Computed values

Li2La2Si3 (space group Cmcm) was studied in r2SCAN, where its volume equals 21.1 Å³ per atom.
Within PBEsol, orthorhombic MgCoZn (space group Imma, orthorhombic) is found to have a largest spin polarisation along any direction of a current that phonons alone scatter of 0.00 %, a size of the mean spin polarisation of a current that phonons alone scatter of 0.00 % and a phonon-limited resistivity at 300 K along the best direction of 25.24 μΩ cm.
monoclinic Al$_{2}$Si$_{2}$O$_{7}$ (space group C2/c, monoclinic) was studied in an optimally tuned hybrid, where its calculated band gap equals 9.28 eV.
hexagonal LiBaP (space group P$\bar{6}$m2, hexagonal) was studied in full matrix elements in PBEsol, on HSE06's bands, where its electron mobility from full matrix elements equals 130 cm²/(V s).
The (10$\bar{1}$) facet of monoclinic ScTa$_{3}$O$_{9}$ (space group P2$_{1}$/m, monoclinic) was studied in r2SCAN, where its surface energy equals 1.07 J/m².
orthorhombic Sr$_{2}$SnBi$_{2}$ (space group Immm, orthorhombic) was studied in r2SCAN+rVV10, where its width of the hyperbolic range of photon energy equals 0.60 eV, its chroma C* equals 2, its lightness L* equals 77, its redness a* equals 1, its yellowness b* equals -2 and its least plasma energy over polarisations equals 1.95 eV.
orthorhombic ZnGaSnSb$_{3}$ (space group C222$_{1}$, orthorhombic) was studied in r2SCAN+rVV10, where its density equals 5.68 g/cm³, its energy above competing phases equals 3 meV/atom and its cohesive energy equals 2.88 eV/atom.
HfNiAu (space group I4mm) was studied in r2SCAN, where its density equals 14.88 g/cm³, its energy above competing phases equals 16 meV/atom, its cohesive energy equals 5.36 eV/atom and its states at Fermi level equals 0.34 per eV per atom.
tetragonal Cu$_{2}$InAlS$_{4}$ (space group I$\bar{4}$2m, tetragonal) was studied in r2SCAN, where its lattice thermal conductivity along a at 300 K by the Boltzmann equation in r2SCAN equals 7.15 W/(m K), its lattice thermal conductivity along b at 300 K by the Boltzmann equation in r2SCAN equals 7.15 W/(m K), its lattice thermal conductivity along c at 300 K by the Boltzmann equation in r2SCAN equals 6.03 W/(m K), its free path beyond which half of the heat is carried at 300 K by the Boltzmann equation in r2SCAN equals 219.3 nm, its mean lattice thermal conductivity with one isotope of each element at 300 K by the Boltzmann equation in r2SCAN equals 6.80 W/(m K) and its share of the heat-carrying phonons' scattering that is by four-phonon collisions at 300 K by the Boltzmann equation in r2SCAN equals 15.9 %.
Within r2SCAN, the (013) facet of orthorhombic Mo$_{2}$CoB$_{2}$ (space group Immm, orthorhombic) (no spin) is found to have a surface energy of 3.42 J/m².
BiCu3S4 (space group Pmn21) was studied in the bands' velocities (r2SCAN, with PBEsol's spin-orbit correction), where its plasma energy in r2SCAN, with any correction for spin-orbit coupling equals 2.09 eV.
monoclinic NdVO$_{3}$ (space group P2$_{1}$/m, monoclinic) was studied in harmonic phonons in HSE06 (with PBEsol+U's Born charges), where its root-mean-square displacement of O along one axis at 298 K by HSE06 equals 0.077 Å and its mean frequency of O's phonons by HSE06 equals 411 cm⁻¹.
Within the Bethe-Salpeter equation (on r2SCAN's bands), triclinic InGa$_{3}$O$_{6}$ (space group P$\bar{1}$, triclinic) is found to have a binding energy of the lowest singlet exciton by the Bethe-Salpeter equation of 0.240 eV, a height of the lowest singlet exciton above the lowest triplet of 16.5 meV, a best-polarised oscillator strength of the first bright exciton of 0.8 per nm³, a total oscillator strength of the first bright exciton of 0.26 per nm³, a separation of the lowest singlet from the first that isn't dark of 0.000 meV and a height of the first bright exciton above the lowest singlet of 0.000 meV.
Within r2SCAN+rVV10, Y3As2Te (space group P-3m1) is found to have a shear modulus of 51 GPa and a Young's modulus of 126 GPa.
Within r2SCANh, monoclinic InAl$_{3}$N$_{4}$ (space group Cm, monoclinic) is found to have a calculated least direct gap of 3.50 eV, a calculated band gap with spin-orbit coupling of 3.50 eV, a density of 4.53 g/cm³ and an energy above competing phases of 86 meV/atom.
Within r2SCAN, calcite-type InBO$_{3}$ is found to have an energy of formation of -2.29 eV per atom.